InAsSe [C2/m] by hybrid DFT (HSE06) -> calculated minimum direct band gap 0.80 eV
K2CdSnTe4 [I-42m] by hybrid DFT (HSE06) -> calculated minimum direct band gap 1.69 eV, calculated E_gap with SO coupling 1.31 eV